DFT results

formula, system, theory, shortest bond length between an N atom of the adsorbate and an Hf atom of the surface [angstrom], shortest bond length between an Mo atom of the adsorbate and an O atom of the surface [angstrom], "largest Mo-N bond length change, adsorbed minus free molecule [angstrom]", "largest C-N bond length change, adsorbed minus free molecule [angstrom]", "largest C-H bond length change, adsorbed minus free molecule [angstrom]"
"Mo(NtBu)2(NMe2)2 adsorbed on hydroxylated monoclinic HfO2(-111), with 2.3 terminal OH and 2.3 bridging OH per nm²", "coverage 0.57 per nm², intact", r2SCAN+rVV10, 2.35, 2.43, 0.206, 0.032, -0.017